First-principles data

Sc$_2$Ir$_4$SnGe (P4/nmm) by DFT (PBEsol) (remark: doubtful) → density of states within about 0.4 eV of the Fermi level 0.197 states/eV per atom
Zr5IrIn4 (P4/mmm) by PET-OMat-S (machine-learned potential) → elastic constant C44 70.20 GPa, Poisson's ratio (Hill average) 0.326, longitudinal speed of sound in a polycrystal 4.224 km/s, transverse speed of sound in a polycrystal 2.146 km/s, elastic Debye temperature 258.3 K
cotunnite-type CdF$_2$, (010)-plane biaxial strain: +2% by BLYP (remark: doubtful) → hole mass (harmonic mean over directions) 6.055 m_e
HfMn$_2$Cu$_3$ (P4/mmm) by HSE03 (remark: doubtful: it relaxed to a cell whose proportions differ from the given one's by over 8%) → volume 15 Å³/atom
AlGa$_3$N$_4$ (Amm2) by HSE06+BSE → refractive index at 589 nm with excitons 2.297
COS (R3m), P = 1 GPa by DFT-LDA → volume 17 Å³/atom
Nb2TiN3 (Immm), +1.5% biaxial strain in the (100) plane by DFT (r2SCAN) → density of states within about 0.2 eV of the Fermi level 0.420 states/eV per atom, energy relative to the unstrained cell 7.981 meV/atom, mean in-plane stress, positive in tension 8.022 GPa
Cd$_2$PtSn (Cmc2$_1$), uniaxial strain ε = -0.5% along [001] by DFT (r2SCAN) → volume 21 Å³/atom
WFe4 (I4/m) by PET-OMat-S (machine-learned potential) → bulk modulus 141 GPa
Mg$_3$BN$_3$ (P4/mmm), (100)-plane biaxial strain: +1.5% by DFT (r2SCAN) → lowest optical phonon at the zone centre (negative if imaginary) 149.8 cm⁻¹
C$_2$H$_6$S$_2$ (P2$_1$2$_1$2$_1$), +3% shear deformation between [100] and [010] by r2SCAN+D3(BJ) → mean electron mass 1.40 m_e
VWTa$_2$C$_4$ (R$\bar{3}$m) by OFR2 → energy of formation -0.4 eV/atom